DFT results

MgAg$_{2}$In$_{2}$ in Pmmn
functional: DFT-r2SCAN
g(E$_{F}$): 0.27 per eV per atom

Gd$_{4}$CoAt$_{5}$ in P$\bar{1}$
functional: r2SCAN+rVV10
g(E$_{F}$): 0.14 per eV per atom

Sc$_{6}$CS$_{2}$ in P2$_{1}$/c
functional: DFT-r2SCAN
g(E$_{F}$): 0.78 per eV per atom

Ti$_{5}$Ga$_{3}$ in P6$_{3}$/mcm
functional: DFT-r2SCAN
g(E$_{F}$): 0.47 per eV per atom

Ni$_{6}$Cu$_{5}$As in Immm
functional: DFT-r2SCAN
g(E$_{F}$): 0.44 per eV per atom

Ta$_{2}$FePd$_{9}$ in P4/mmm
functional: DFT-r2SCAN
g(E$_{F}$): 0.24 per eV per atom

PtCuAu$_{2}$ in R3m
functional: DFT-r2SCAN
g(E$_{F}$): 0.36 per eV per atom

SrMg$_{5}$Pd$_{2}$ in Immm
functional: DFT-r2SCAN
g(E$_{F}$): 0.54 per eV per atom

Sc$_{6}$PdSi$_{2}$ in P$\bar{6}$2m
functional: DFT-r2SCAN
g(E$_{F}$): 0.58 per eV per atom

Ca3Pt8Ge in R3m
functional: DFT-r2SCAN
g(E$_{F}$): 0.59 per eV per atom

Mg$_{2}$In$_{2}$Bi in P$\bar{1}$
functional: r2SCAN+rVV10
g(E$_{F}$): 0.40 per eV per atom

Y$_{2}$GaSn$_{2}$ in C2/m
functional: DFT-r2SCAN
g(E$_{F}$): 0.31 per eV per atom

BaPdIn$_{2}$Si in I4mm
functional: DFT-r2SCAN
g(E$_{F}$): 0.42 per eV per atom

La$_{6}$RuZn$_{5}$ in Immm
functional: DFT-r2SCAN
g(E$_{F}$): 0.75 per eV per atom

La$_{2}$Pd$_{6}$Au in P$\bar{3}$m1
functional: DFT-r2SCAN
g(E$_{F}$): 0.24 per eV per atom

Sr$_{3}$Ca$_{2}$Al$_{9}$ in R$\bar{3}$m
functional: DFT-r2SCAN
g(E$_{F}$): 0.38 per eV per atom

V$_{5}$Rh$_{6}$Zn in Immm
functional: DFT-r2SCAN
g(E$_{F}$): 0.53 per eV per atom

La$_{4}$IrGe$_{3}$ in Pmm2
functional: DFT-r2SCAN
g(E$_{F}$): 0.76 per eV per atom

FeRh$_{8}$ in I4/mmm
functional: DFT-r2SCAN
g(E$_{F}$): 1.24 per eV per atom

Ta$_{5}$W in Cmmm
functional: DFT-r2SCAN
g(E$_{F}$): 1.07 per eV per atom

La5Ag in Cm
functional: DFT-r2SCAN
g(E$_{F}$): 1.11 per eV per atom

YGa$_{2}$Sb in P4/mmm
functional: DFT-r2SCAN
g(E$_{F}$): 0.28 per eV per atom

SrPdSbO$_{6}$ in P312
functional: DFT-r2SCAN
g(E$_{F}$): 0.58 per eV per atom

CaHfCu10 in Pmmm
functional: DFT-r2SCAN
g(E$_{F}$): 0.53 per eV per atom

BiMn$_{2}$GaS$_{6}$ in P2$_{1}$/m
functional: DFT-r2SCAN
g(E$_{F}$): 0.30 per eV per atom

Ba$_{4}$Pd$_{2}$Zn in Cm
functional: DFT-r2SCAN
g(E$_{F}$): 0.60 per eV per atom

Ni$_{3}$Pt$_{12}$Al in P4/mmm
functional: DFT-r2SCAN
g(E$_{F}$): 1.23 per eV per atom

LaRhGe$_{3}$ in I4mm
functional: DFT-r2SCAN
g(E$_{F}$): 0.31 per eV per atom

Au$_{3}$GaAl$_{2}$ in P2$_{1}$/m
functional: DFT-r2SCAN
g(E$_{F}$): 0.23 per eV per atom

La$_{6}$SnBi$_{5}$ in C2/m
functional: r2SCAN+rVV10
g(E$_{F}$): 0.49 per eV per atom

Sc$_{4}$MgPd$_{3}$ in P4/mmm
functional: DFT-r2SCAN
g(E$_{F}$): 0.65 per eV per atom

La$_{2}$Rh$_{12}$Sb$_{7}$ in P$\bar{3}$
functional: DFT-r2SCAN
g(E$_{F}$): 0.76 per eV per atom